Formula & System & Functional & Remark & Spin population summed over all Ge atoms [electrons] & Spin population summed over all In atoms [electrons] & Spin population summed over all S atoms [electrons] \\
\hline
Ge & defect pair of a substitutional In dopant and a substitutional S dopant, spin-1/2 defect with charge 0, symmetry close to C3v, in the experimental host lattice & r²SCAN on HSE06 geometries & the cell is far too small for this state; sensitive to the k-mesh & 0.94 & 0.01 & 0.05 \\